CuAl2 (I4/mcm), F-O pair (interstitial F and interstitial O), θ phase structure, 96-site supercell, 4.47 Å apart, sharing no host neighbours, F beside 2 Al, O beside 4 Al; r²SCAN (remark: leaves out electrons at density maxima between the atoms); Bader charge on F: -1.02 e; Bader charge on O: -1.83 e
fluorinated monoclinic HfO2(001), with 7.6 bridging F per nm², etch step *HfF2 + *O + HF(g) + HF(g) → *HfF2-F + *O-H + HF(g) (HF splitting its H-F bond over HfF2 and O, with a second HF as the proton's relay), 1.06 nm² slab cell; HSE06-D3(BJ)//r2SCAN+rVV10 (remark: not checked against measurements; no saddle was found; the barrier from the intact adsorbed state is unknown; the surface is metastable, as it has a lower form); overall barrier height with desorption, max(E$_{j}$ − E$_{i}$) for state j after state i: 0.58 eV
single antimony solute atom on a substitutional site 2.2 Å below the (110) surface of niobium; rev-vdW-DF2; vertical offset of Sb above the highest atoms of the clean substrate: -2.28 Å; Sb displacement from the ideal lattice site: 0.04 Å; minimum Sb–Nb interatomic distance: 2.89 Å; Sb Bader charge: -0.78 e; Δr$_{max}$ (host atoms): 0.10 Å
Ge-H bond oxidation by H$_{2}$O$_{2}$ in water (SiGe cluster model GeH$_{2}$(SiH$_{3}$)-H), single-step oxidation in 1 M etchant, 3 extra water molecules treated explicitly; PBE0-D3(BJ)/SMD//B3LYP-D4 (remark: this method missed its lab check; the change with temperature is unreliable; B3LYP-D4 and ωB97M-V disagree, so the saddle may be misplaced; ωB97M-V's barriers for Ge and SiGe are far above those from measured etch rates); base-10 logarithm of the per-bond Eyring rate in s⁻¹ at 80 °C and an etchant concentration of 1 mol L⁻¹: -7.9
Hf$_{0.5}$Zr$_{0.5}$O$_{2}$ in the polar orthorhombic Pca2_1 phase, (101) layer strained biaxially by -1%, random alloy modelled by a single Hf$_{16}$Zr$_{16}$O$_{64}$ SQS, no domain walls, long axis as 1 and polarization direction as 3, fluorite taken as the nonpolar reference; GGA-PBEsol (remark: not checked against measurements); elastic modulus C11: 402 GPa; elastic modulus C22: 385 GPa; elastic modulus C33: 378 GPa; elastic modulus C23: 132 GPa; elastic modulus C13: 125 GPa; elastic modulus C12: 166 GPa
Ru2B3 (P63/mmc); r2SCAN+rVV10//rev-vdW-DF2 (remark: not checked against measurements); Δ$_{f}$G at T = 200 °C within the harmonic approximation: -0.364 eV/atom; Δ$_{f}$G at T = 300 °C within the harmonic approximation: -0.364 eV/atom; Δ$_{f}$G at T = 400 °C within the harmonic approximation: -0.364 eV/atom
NTi(501) slab (Fm-3m), miscut from (100), without reconstruction; r2SCAN+rVV10 on rescaled PBEsol geometries (remark: not checked against measurements); work function Φ: 2.9 eV; vs lab value: NTi (Fm-3m): work function = 4.7 eV
(2×2) phase of fcc-site O on Ir(111) at 1/4 ML coverage, O atom (in C5MoO5; bonded to C; O-C 1.13 Å) of reacted Mo(CO)6 (split into C5MoO5 (on Ir and O) and CO (on Ir)), at a coverage of 0.98/nm²; r2SCAN on r2SCAN+rVV10 geometries (remark: other products may be lower; a charge-transfer final state, so the main line may lie higher); q$_{Bader}$(O) with the core hole (hole charge included): -0.70 e; core-hole-induced increase in the adsorbate's Bader electron count (overestimates CT): 0.96
gas-phase ion-pair formation e⁻ + ReO2(OMe) → ReO2⁻ + OCH3⁺ (rearranged) + e⁻; PBE0-D3(BJ)//ωB97X-D3(BJ) (remark: not checked against measurements); thermodynamic energy threshold E$_{thr}$ at 0 K: 9.63 eV
amorphous indium gallium zinc oxide (In:Ga:Zn = 3:2:1 in atomic ratio) with interstitial fluorine, at a site where it rests at charge -1 as a fluoride ion, with F bonded to Zn at 2.07 Å, Ga at 2.16 Å, In at 2.33 Å, Fermi level at the conduction band minimum, against ½F2; HSE06 (relaxed in HSE06) (remark: a learned potential made the glass; not checked against measurements; one site in one model); formation energy in charge state -1: -3.00 eV
a shorted capacitor of polar (Pca21) Hf0.5Zr0.5O2 (111) between Ir(111) electrodes, 4 cation planes thick, ordered alloy, fcc Ir strained to fit the film, abrupt single-domain model, polarization counted from cubic fluorite, planes counted from the interface that the polarization points away from; r2SCAN+rVV10 (remark: not checked against measurements); DOS at the Fermi level in cation layer 1: 0.053 per eV per cation; DOS at the Fermi level in cation layer 2: 0.0033 per eV per cation; DOS at the Fermi level in cation layer 3: 0.0043 per eV per cation; DOS at the Fermi level in cation layer 4: 0.074 per eV per cation
bridged organosilica glass (SiCOH) with 25% CH$_{2}$ and 75% O bridges (simulated as Si$_{32}$C$_{16}$O$_{48}$H$_{32}$), one HF molecule, passing through a ring of 7 Si, 1 C and 6 O at one periodic cell's bottleneck, centred 2 Å from the nearest atom of the undisturbed structure, closest contact 1.45 Å between H of the gas and O of the glass; rev-vdW-DF2 on r2SCAN+rVV10 geometries (remark: not checked against measurements; the glass is a bond-switching model); permeation barrier (highest point on the lowest-barrier path through the glass, relative to the free gas): 0.34 eV; bottleneck energy of the easiest diffusion path through the glass, relative to the most stable site: 0.86 eV
clean Si(001)-2×1 with rebonded SB steps, reaction AsH2C(CH3)3(g) → AsHC(CH3)3* + H* (dissociative adsorption) at two neighbouring rebonded atoms at a step's foot (bare Si and bare Si), 4.73 nm² cell; transition-state theory on r2SCAN+rVV10 (remark: this method missed its lab check on barriers; other bonds change too; the steps were kept buckled, though a level form with spins is lower in some methods); log₁₀ of the first-order rate constant for reaction from the adsorbed state, in s⁻¹, at 400 °C: 11.5; log₁₀ of the first-order rate constant for reaction from the adsorbed state, in s⁻¹, at 600 °C: 11.8; log₁₀ of the first-order rate constant for reaction from the adsorbed state, in s⁻¹, at 800 °C: 12.0; log₁₀ of the first-order rate constant for reaction from the adsorbed state, in s⁻¹, at 1000 °C: 12.2
gas-phase ligand exchange Ir(acac)(CO)2 + AlCl3 → IrCl(CO)2 + Al(acac)Cl2, acac: acetylacetonate; ωB97X-D3(BJ); TS entropy at 298 K and 1 bar relative to separated reactants (singlet pathway, step 2 of 2): -184.5 J/(mol K); ZPE(TS) − ΣZPE(separated reactants) for step 2 of 2 on the singlet path: 3.2 kJ/mol
reaction Al(CH3CH(CH2)CH3)2(CH3O)* → Al(CH3CH(CH2)CH3)2* + CH3O* on Al-terminated Al3Ta(110); harmonic transition-state theory on RPBE//rev-vdW-DF2 (remark: a bond is so stretched that an adsorbate may be little more than its pieces); log10 k$_{fwd}$ (s⁻¹) at 200 °C: 4.2; log10 k$_{fwd}$ (s⁻¹) at 300 °C: 5.7; log10 k$_{fwd}$ (s⁻¹) at 400 °C: 6.7
[Al(C$_{6}$H$_{5}$O$_{2}$)(H$_{2}$O)$_{4}$]2+ in water, octahedral, singlet, ligand bound by 1 phenolic O and 1 phenolic OH, protonated at coordinated phenolic O; ligand, in any protonation state: catecholate; B3LYP-D4/C-PCM with 12 explicit outer waters; mean bond length from Al to the ligand's phenolic O: 1.866 Å; mean bond length from Al to the ligand's phenolic OH: 1.987 Å; average Al–OH₂ bond length: 1.894 Å; number of solute–H···OH₂ hydrogen bonds to the outer waters: 9; H-bond count with outer waters (solute as acceptor): 2